Q: What does hybrid DFT (HSE06) give for Fr₂ZnCdAs₂ [P6̄m2, hexagonal]?
A: The enthalpy of formation is -0.41 eV/atom.

Q: What does hybrid DFT (HSE06) give for Co₃RuNi₄Si₄ [Cc, monoclinic] (remark: doubtful: it includes the strain energy of another functional's geometry)?
A: The enthalpy of formation is -0.33 eV/atom.